{"compound": "monoclinic Br4Li2Sr", "space_group": "C2/m", "method": "HSE06", "calculated band gap [eV]": 5.79}
{"compound": "hexagonal BaCu3", "space_group": "P63/mmc", "method": "r²SCAN", "reflectance (450 nm) [%]": 51, "reflectance (550 nm) [%]": 50, "reflectance (633 nm) [%]": 58, "reflectance (650 nm) [%]": 60}
{"compound": "monoclinic HfIn5Zr6", "space_group": "P2/m", "method": "r²SCAN", "absorption of a small sphere in water (400 to 700 nm) [μm²/μm³]": 15, "absorption of a small sphere in water (700 to 1350 nm) [μm²/μm³]": 5.5}
{"compound": "BaZnInGa2", "space_group": "Imm2", "method": "r²SCAN", "absorption of a small sphere in water (400 to 700 nm) [μm²/μm³]": 12, "absorption of a small sphere in water (700 to 1350 nm) [μm²/μm³]": 5.7}
{"compound": "Ca2HgOsO6", "space_group": "R3", "method": "r²SCAN", "mean electron effective mass [m_e]": 4.20}
{"compound": "Pd3Au4Bi", "space_group": "Immm", "method": "r²SCAN", "interband ε2 (3 eV)": 11, "interband ε2 (5 eV)": 6.4}
{"compound": "La2CuGaSe5", "space_group": "Cmc21", "method": "r2SCAN+rVV10", "gap slope with pressure [meV/GPa]": -12.7, "calculated gap slope with log volume [eV]": 0.70, "calculated least direct gap slope with log volume [eV]": 0.70, "hydrostatic bulk modulus [GPa]": 55.1}
{"compound": "trigonal AgO6SbTe", "space_group": "P-31c", "method": "HSE06", "calculated least direct gap [eV]": 1.90, "calculated band gap with spin-orbit coupling [eV]": 1.85, "calculated least direct gap with spin-orbit coupling [eV]": 1.85}